formula  space group  system  functional  remark  result
rhombohedral Al₄PAs₂Sb  R3m  -  HISS+SOC  -  theoretical smallest valence-to-conduction band gap at the same k-point 1.616 eV; hole eff. mass (directional harmonic avg.) 0.266 m_0
HfTaN2  P-3m1  -  optB88-vdW  -  DOS within ~0.2 eV of E_F 0.420 states/eV per atom; average v_F 4.733 10⁵ m/s
rhombohedral ordered GaP₀.₆As₀.₄  R3m  -  PBEsol  doubtful  one-third of the trace of the high-frequency dielectric tensor 11.73; mean κ_lat (T = 300 K) 32.32 W/(m K); κ_L perpendicular to c at 300 K 36.16 W/(m K); κ_L,c(300 K) 24.65 W/(m K); average lattice thermal conductivity of the isotopically pure crystal at 300 K 33.24 W/(m K); isotropically averaged refractive index n(λ → ∞) 3.425
BaSr2V2O8  R3m  -  HSE06  doubtful: the cell and its end members may not have kept one structure  mixing enthalpy with respect to R3̄m Ba₃V₂O₈ and R3̄m Sr₃V₂O₈ 16.13 meV per atom
orthorhombic Ga₂NSb  Pmc2₁  [100] axis strained uniaxially by -1.2%  r2SCAN  -  DOS within ~0.2 eV of E_F 0.189 states/eV per atom; E_strain 0.813 meV per atom; uniaxial stress σ (positive in tension) -1.149 GPa
cubic Si₄GeC₃  P4̄3m  biaxial ε_∥ = -0.8%, (001) plane  r2SCAN+D3(BJ)  -  DOS within ~0.2 eV of E_F 0.123 states/eV per atom; E_strain 1.653 meV per atom; direction-averaged in-plane stress σ_ip (positive for tension) -2.628 GPa
rock-salt CaO  Fm3̄m  uniaxial ε_[110] = +1.6%, ε_⊥ = 0  PET-OMat-S (machine-learned potential)  -  E_strain 2.239 meV per atom; uniaxial stress σ (positive in tension) 3.132 GPa
tetragonal Cu₂PtTi  I4/mmm  -  r2SCAN  -  crystal density 11.41 g cm⁻³; mean nearest-neighbour distance 2.644 Å; a-axis length 3.740 Å; unit-cell edge length c 7.701 Å; mean Pt-site bond distance (CN = 12) 2.671 Å